An O atom (bonded to 2 Ga and 1 Zn; 2.93 Å from the defect) at interstitial H (charge -1; as H on metal; nearest metals Ga at 1.6 Å, Zn at 3.1 Å, Zn at 3.2 Å, Ga at 3.2 Å and Zn at 3.3 Å) in InGaZnO4 in a low-density amorphous state at 5.24 g/cm³ was studied in LAK on r2SCAN geometries (remark: such values missed their lab check; a learned potential made the glass; usually not the lowest form at this charge), where its ¹⁷O NMR quadrupolar coupling parameter C_Q equals 3.73 MHz.